{"compound": "intermetallic TiTa3Co8", "space_group": "P-4m2", "system": "-1% biaxial strain in the (001) plane", "method": "PET-OMat-S (machine-learned potential)", "average volume per atom [Å³ per atom]": 12}
{"compound": "monoclinic WNiO4", "system": "spins alternating (001) planes", "method": "PBEsol", "net magnetization [μB per atom]": 0.0}
{"compound": "ordered Mg0.5Zn0.5Se", "space_group": "P3m1", "system": "+0.8% biaxial strain in the (0001) plane", "method": "PBEsol", "E_strain [meV/atom]": 0.842, "average in-plane stress (tensile positive) [GPa]": 0.762}
{"compound": "Ge4SSe2Te", "space_group": "Pm", "system": "+4.5% uniaxial strain along [010], other dimensions held", "method": "GLLB-SC", "electron effective mass [mₑ]": 0.25}
{"compound": "intermetallic NbMoAl6", "space_group": "P-6m2", "method": "PBE", "mass per unit volume [g/cm³]": 4.644, "mean distance to the closest neighbouring atom [angstrom]": 2.781, "a [angstrom]": 5.590, "lattice parameter c [angstrom]": 4.634, "average distance from the Al site to its 12 nearest neighbors [angstrom]": 2.808}
{"compound": "hexagonal FeSe", "space_group": "P63/mmc", "method": "LDA", "D(E) averaged from about 0.2 eV below to about 0.2 eV above E_F [states/eV per atom]": 1.428, "mean Fermi speed [10⁵ m/s]": 1.181, "maximum local spin moment [μ_B]": 2.804}
{"compound": "ordered PdGe0.375Si0.625", "space_group": "Cm", "method": "PBEsol", "average volume per atom [Å³ per atom]": 15}
{"compound": "NaCl-type NbC", "system": "on the lattice of NbN", "measured": "unstrained NbC (Fm-3m): Debye temperature 742 K (from elastic constants, per gram-atom of alloy); unstrained NbC (cubic, Fm-3m): Poisson's ratio 0.22 (293 K); unstrained NbC (rock salt, Fm-3m): C44 150 GPa (single crystal)", "method": "PBEsol", "single-crystal elastic constant C44 [GPa]": 180.6, "Poisson's ratio (Hill)": 0.245, "isotropic aggregate V_P [km/s]": 9.249, "v_t (polycrystal) [km/s]": 5.374, "Debye temperature from elastic constants [K]": 810.9}
{"compound": "ordered Mg0.5Zn0.5O", "space_group": "R3m", "system": "+2.4% biaxial strain in the (0001) plane", "method": "PET-OMAD-S (machine-learned potential)", "E_strain [meV/atom]": 9.939, "average in-plane stress (tensile positive) [GPa]": 5.529}
{"compound": "RhCu3", "space_group": "Cmmm", "system": "+1.5% biaxial strain in the (001) plane, other dimensions held", "method": "PBEsol", "mean distance to the closest neighbouring atom [angstrom]": 2.590, "min. Rh–1NN distance [angstrom]": 2.590, "distance from rhodium to the furthest atom in its first coordination sphere [angstrom]": 2.643}
{"compound": "PdSr2TeO6", "space_group": "I4/m", "method": "WC", "electron effective mass [mₑ]": 1.48}
{"compound": "titanium iridium nickel silicide (Ti2IrNiSi4)", "space_group": "Pm", "method": "PBEsol", "mass per unit volume [g/cm³]": 7.042, "mean distance to the closest neighbouring atom [angstrom]": 2.389, "a [angstrom]": 4.639, "unit-cell parameter b [angstrom]": 3.755, "lattice parameter c [angstrom]": 6.216, "β (conventional cell) [deg]": 91.89}
{"compound": "ordered CsBa1.5Sr1.5", "space_group": "R3m", "method": "PBE+D4", "remark": "doubtful: it includes the strain energy of another functional's geometry", "formation energy per atom [eV/atom]": 0.2}
{"compound": "yttrium gallium aluminum oxide (YGaAl2O6)", "space_group": "R32", "method": "SevenNet-l3i5 (machine-learned potential)", "average volume per atom [Å³ per atom]": 11}
{"compound": "zirconium vanadium oxide (Zr11VO24)", "space_group": "Pmm2", "system": "+2% biaxial strain in the (001) plane", "method": "PBE", "remark": "doubtful: the gap is so narrow that the bands may be inverted", "electron effective mass [mₑ]": 2.94}
{"compound": "cobalt titanium nickel germanide (CoTiNi2Ge4)", "space_group": "Pm", "system": "+2% biaxial strain in the (100) plane", "method": "PBEsol", "strain perpendicular to the (100) plane [%]": -2.762}
{"compound": "hexagonal Rb3Sb", "space_group": "P6_3/mmc", "system": "-1.2% biaxial strain in the (0001) plane", "method": "PBEsol", "strain perpendicular to the (0001) plane [%]": 0.376}
{"compound": "tetragonal ZrO2", "system": "+1% uniaxial strain along [001]", "measured": "unstrained ZrO2 (tetragonal, P42/nmc): band gap 5.8 eV", "method": "GW (G0W0 from LDA)", "theoretical band gap [eV]": 5.8}
{"compound": "zinc hafnium tin oxide (Zn2HfSnO6)", "space_group": "P2_1/c", "system": "+3% biaxial strain in the (010) plane", "method": "PBEsol", "a [angstrom]": 5.466, "unit-cell parameter b [angstrom]": 5.227, "lattice parameter c [angstrom]": 9.717, "mass per unit volume [g/cm³]": 7.562, "mean distance to the closest neighbouring atom [angstrom]": 2.035, "min. Sn–1NN distance [angstrom]": 2.039}
{"compound": "InAlPBi", "space_group": "R3m", "system": "on the lattice of InAlPSb", "method": "PBEsol", "mean distance to the closest neighbouring atom [angstrom]": 2.474, "average distance from the Bi site to its 4 nearest neighbors [angstrom]": 2.700}
{"compound": "aluminum tantalum carbide (AlTaC2)", "space_group": "P3m1", "method": "SCAN", "D(E) averaged from about 0.4 eV below to about 0.4 eV above E_F [states/eV per atom]": 0.085}
{"compound": "copper magnesium tin sulfide (Cu2MgSnS4)", "space_group": "I-4", "system": "+2% biaxial strain in the (001) plane", "method": "PBE", "E_strain [meV/atom]": 3.309, "average in-plane stress (tensile positive) [GPa]": 1.288}
{"compound": "ruthenium iridium oxide (Ru3IrO8)", "space_group": "Cmmm", "system": "-2% biaxial strain in the (010) plane", "method": "LAK", "average volume per atom [Å³ per atom]": 11}
{"compound": "KSrCO3F", "space_group": "P-6m2", "system": "+3% biaxial strain in the (11-20) plane", "method": "PET-MAD-S 1.6 (machine-learned potential)", "E_strain [meV/atom]": 8.426, "average in-plane stress (tensile positive) [GPa]": 2.662}